DFT results

At the PBEsol level, HfPtPd<sub>2</sub>(1 0 0) surface (I4/mmm) (d<sub>slab</sub> = 7.9 Å) shows a WF of 4.5 eV.
According to r2SCAN+rVV10, alpha-K<sub>3</sub>NiO<sub>2</sub> has a calculated largest energy gap near the Fermi level of 0.834 eV and a calculated energy gap between occupied and unoccupied states of 0.834 eV.
At the optB88-vdW level, TiWN (I4<sub>1</sub>md) shows a density of states within about 0.4 eV of the Fermi energy of 0.563 states/eV per atom.
According to LDA, MoGeSi (P4/nmm) has a density of states within about 0.4 eV of the Fermi energy of 0.150 states/eV per atom.